Calculated properties

hexagonal Ca4F6O in P63mc was studied in r2SCAN+rVV10, where its ρ equals 3.21 g/cm3, its formation energy ΔEcp relative to the most competing phases equals 105 meV per atom and its E_coh equals 5.55 eV per atom. Within HSE, rhombohedral K6MgSi8 in R-3 is found to have a calculated Eg of 2.2 eV.